First-principles data

NH₂/NH-terminated amorphous Si₃N₄ (4.3 NH₂/nm², 4.3 NH/nm²), band of the antisymmetric C-H stretch of CH3 bonded to N (the 2nd highest in wavenumber of 3 such; 4 modes per cell) at the reacting site after the step N-H* + Hf(NMe2)4 → N-Hf(NMe2)3* + HNMe2, 1.2 nm² cell by r2SCAN+rVV10 (remark: one small patch, and a learned potential made the glass; the product may have lower forms) -> avg. bond length (stretching bonds) 1.096 angstrom, k_∥ (Cartesian, interatomic, along the bond) 28.9 eV/Å²
F on O's site in amorphous In-Zn oxide (In:Zn = 2:1), at an O site originally bonded to In at 2.04 Å, In at 2.05 Å, In at 2.11 Å by HISS (remark: a learned potential made the glass; not checked against measurements; one site in one model) -> Fermi level, counted upwards from the conduction band minimum, at which the ion takes two electrons and parts into a neutral O vacancy and a distant ion (charge +1) 0.24 eV
(101) surface of α-cristobalite SiO₂ with 4.9 Q³ silanols/nm², band of the Si-O stretch of OH bonded to Ga and Si (one mode per cell) at the reacting site after the step O-H* + GaMe3 → O-GaMe2* + CH4, 1.6 nm² cell by rev-vdW-DF2 (remark: such values missed their lab check in r2SCAN+rVV10; the product may have lower forms) -> harmonic frequency 833 cm⁻¹
F-for-O substitution in amorphous Ga-Zn oxide with 2 Ga to every 1 Zn, mean over 7 sites with 2 Ga around the defect's anion, Fermi level at the conduction band minimum, against ½F2 and ½O2 by hybrid DFT (HSE06) (remark: a learned potential made the glass; not checked against measurements) -> formation energy in charge state +1 0.07 eV
amorphous In-Ga-Zn-O (In:Ga:Zn = 5:1:3), O atom (bonded to 3 In; 3.82 Å from the defect) at interstitial H (charge -1; as a hydroxyl; nearest metals Zn at 2.3 Å, In at 2.6 Å, Ga at 2.8 Å, In at 2.9 Å and Zn at 3.0 Å) by DFT (r2SCAN) (remark: not checked against measurements; a learned potential made the glass; it may ionize in a larger cell; metals trap two of the electrons, and in HSE06 such forms are almost never as stable as charge +1; without the cell's charged background, about 0.2 eV higher per unit of positive charge; with the core hole its sign may differ) -> O 1s XPS binding energy shift (initial-state approximation) referenced to the mean of all O sites in the defect-free film -0.39 eV, initial-state oxygen 1s core-electron binding energy minus that of the same atom without the defect -0.15 eV
Ni3Si (space group Pm-3m), Hf migration by the vacancy mechanism, starting from Hf on Ni's site and a vacancy of Ni, whose lowest pair has Hf moved to Si's site, rich limits set by the pure elements or spontaneous vacancies, ignoring other compounds by RPBE on r2SCAN geometries (remark: the same calculation in r2SCAN missed its lab check; an upper bound; diffusion in real samples may be far faster) -> E_a for diffusion, equilibrium c_v, Ni-rich 1.97 eV, E_a for diffusion, equilibrium c_v, Si-rich 1.40 eV
beta-Ga₂O₃, Si_Ga–C_O pair, charge -1, at a 4-fold site of O and a 4-fold site of Ga, Cs symmetry, local vibrational mode: the 2nd highest of 2 by PBEsol at r2SCAN's lattice (remark: its lab check passed, but had no case like this; may lie within the host's longitudinal optical band) -> harmonic vibrational frequency 790 cm⁻¹
organosilicate glass (SiCOH) with CH2 as a quarter of its bridges (modelled as Si32C16O48H32), reaction Si-O + H2S → Si-SH + H-O of one molecule with one Si-O bond, at one 1.64 Å bond picked for a low transition state, with the attacked Si bonded to 3 O and 1 C, and the leaving O to 2 Si at an angle of 135° to the bond by rev-vdW-DF2 on r2SCAN+rVV10 geometries (remark: the same calculation in r2SCAN+rVV10 missed its lab check on reaction energies; the glass is a bond-switching model) -> ΔE_rxn (vs. free molecule + empty glass, negative = favourable) 0.64 eV
glassy Al₃O₃N, one Ne atom, at one cell's lowest site, centred 2.24 Å from the nearest atom of the undisturbed glass, closest contact Ne to O 2.38 Å by PBE0-D3(BJ) on r2SCAN+rVV10 geometries (remark: not checked against measurements; a learned potential made the glass) -> solution energy E_sol (gas-phase reference, negative = bound) 0.97 eV
amorphous In-Ga-Zn-O (In:Ga:Zn = 3:1:2), O atom (of a hydroxyl; neighbours Zn at 1.89 Å (which has 4 O), Zn at 1.97 Å (5 O); H at 0.968 Å; 0.97 Å from the defect) at interstitial H (charge -1; as a hydroxyl; nearest metals Zn at 2.4 Å, Zn at 2.5 Å, Ga at 2.9 Å, Ga at 3.2 Å and In at 3.3 Å) by LAK ΔSCF on r2SCAN geometries (remark: a learned potential made the glass; it may ionize in a larger cell; metals trap two of the electrons, and in HSE06 such forms are almost never as stable as charge +1; includes a lasting rearrangement of the glass; without the cell's charged background, about 0.2 eV higher per unit of positive charge) -> ΔBE(O 1s) relative to the O mean in the defect-free film 1.32 eV
amorphous oxide of In and Zn in the atomic ratio 1:3, O atom (bonded to 2 In and 2 Zn; 2.59 Å from the defect) at an O vacancy with one H 3.4 Å away (charge -1; as H on metal; the missing O was bonded to 4 Zn; the metals nearest to the vacant site are In at 1.8 Å, Zn at 1.9 Å, Zn at 1.9 Å, Zn at 2.7 Å and Zn at 3.1 Å) by HSE06 on r2SCAN geometries (remark: such values missed their lab check; a learned potential made the glass; it may ionize in a larger cell; metals trap two of the electrons, and in HSE06 such forms are almost never as stable as charge +1; the sign means little, as η is near 1) -> oxygen-17 quadrupolar coupling C_Q -2.86 MHz
InAl7N8 (space group Cm), Mn on In's site, an ordered alloy by hybrid DFT (HSE06) (remark: this method missed its lab check on levels) -> zero-phonon line for electron capture in charge state 0 2.33 eV, lattice reorganization energy λ (e⁻ capture, initial q = 0) 0.80 eV, average vibrational quantum for electron capture by a centre of charge 0 85 meV, lower limit of the Huang-Rhys parameter for electron capture at q = 0 9.3, classical electron capture barrier for charge state 0 0.74 eV, vertical emission energy for radiative electron capture by the 0 state 1.54 eV
anatase TiO₂ (space group I4₁/amd), Cr_Ti, net spin 2 μB at charge 0 and 3 μB at charge -1 by DFT (r2SCAN) (remark: this method missed its lab check) -> (0/-) acceptor level above the valence band 1.45 eV, (0/-) acceptor level below the conduction band 1.07 eV
dimerized Si(100) (2×1) with a monolayer of F, one on each dimer atom, N atom (bonded to 3 Si of the surface) of reacted NF3 (split into N (on Si) and 3 × F (on Si)), coverage 0.85 per nm² by HSE06 ΔSCF on r2SCAN+rVV10 geometries (remark: not checked against measurements; other products may be lower) -> N 1s binding energy shift relative to N bonded to 3 F in gas-phase NF₃ -10.37 eV
amorphous Ga-Zn oxide (Ga:Zn = 1:1), O atom (bonded to 3 Ga; 2.66 Å from the defect) at an O vacancy with one H 2.4 Å away (charge -1; as H on metal; the missing O was bonded to 1 Ga and 2 Zn; the metals nearest to the vacant site are Ga at 1.4 Å, Zn at 1.6 Å, Zn at 1.7 Å, Ga at 3.3 Å and Ga at 3.4 Å) by HSE06 on r2SCAN geometries (remark: such values missed their lab check; a learned potential made the glass; metals trap two of the electrons) -> oxygen-17 quadrupolar coupling C_Q 5.96 MHz
α-GaN, Pb_Ga, charge 0, spin 1/2, about C3v symmetry, nucleus: Ga with 4 N at 1.93 to 1.96 Å, 5.26 Å from the atom with the most spin, mean of 3 alike by PBEsol on HSE06 geometries (remark: the isotropic part lacks core polarization) -> gallium-69 contact hyperfine constant -9.47 MHz, Ga-69 dipolar hyperfine constant A_dip (A∥ = A_iso + 2A_dip) 1.89 MHz
hydroxylated monoclinic HfO2(-111), with 2.3 terminal OH and 2.3 bridging OH per nm², reaction O-H* + SiH(NMe2)3 → O-SiH(NMe2)2* + HNMe2 (first ligand exchange), 1.31 nm² cell by HSE06-D3(BJ)//r2SCAN+rVV10 (remark: not checked against measurements; other bonds change too) -> ΔE_rxn (separated reactants → separated products) -1.33 eV
Ru(0001), with a full layer of H in fcc hollows, C atom (in a molecule with no bond to the surface; bonded to 2 H and 2 C; one of 2 alike) of intact adsorbed trimethyl(pyrrolidino)silane, coverage 0.99 per nm² by r2SCAN ΔSCF on r2SCAN+rVV10 geometries (remark: its lab check passed, but had no case like this) -> C 1s binding energy (referenced to the Fermi level, calibrated to one measured line) 284.30 eV
gas-phase dissociation ScCl2(NMe2) → ScCl2 + NMe2 by PBE0-D3(BJ)//ωB97X-D3(BJ) (remark: not checked against measurements) -> bond dissociation energy at 0 K 3.88 eV
α-Al2O3 (space group R-3c), Cl on O's site next to Ge on Al's site, charge +1, spin 1/2, about C1 symmetry, nucleus: O with 3 Al at 1.86 to 1.98 Å and 1 Ge at 1.95 Å, 1.95 Å from the atom with the most spin by r2SCAN on HSE06 geometries (remark: this charge is never the stable one) -> atomic spin population (Voronoi partitioning) 0.116 electrons
bixbyite In2O3 (space group Ia-3), N on O's site next to a vacancy of In, charge +1, spin 1/2, on the In site with 6 O at a mean 2.19 Å, about C1 symmetry, nucleus: In with 6 O at 2.14 to 2.25 Å, 3.0 Å from the atom with the most spin by r2SCAN on HSE06 geometries (remark: this charge is never the stable one) -> NQCC of ¹¹⁵In 144 MHz, atomic spin population (Voronoi partitioning) 0.010 electrons
tetragonal SnO, V_Sn–Y_Sn pair, charge -1, atom: Y with 5 O at 2.18 to 2.28 Å, part of the defect by r2SCAN ΔSCF (remark: such values missed their lab check, which had only other elements) -> initial-state Y 3d binding-energy shift with respect to the Y_Sn defect with charge +1 -1.00 eV
TaCl₅* → TaCl₄* + Cl* on Ta-precovered, Si-terminated TaSi₂(101̄2) (17.7 Ta/nm²), 1.53 nm² cell by optB88-vdW//rev-vdW-DF2 (remark: the same calculation in rev-vdW-DF2 missed its lab check on clean surfaces' barriers; the layer has a lower arrangement that the search missed; the surface itself rearranges) -> E_a,app (from the gas-phase reactant) -5.80 eV, TS energy shift, covered minus clean surface, gas-referenced -4.40 eV
gaseous InMe2(iBu), name: isobutyldimethylindium by binary-encounter-Bethe (BEB) theory on G0W0 levels//ωB97X-D3(BJ) (remark: not checked against measurements) -> total EI cross section (70 eV) 23.5 Å², total EI cross section (100 eV) 22.7 Å², total EI cross section (200 eV) 18.0 Å², total EI cross section (500 eV) 10.6 Å², total EI cross section (1000 eV) 6.45 Å²